Computed values

* SrMg2In [F-43m]: DFT-LDA (remark: without LO-TO splitting) highest Γ-point phonon frequency 204 cm-1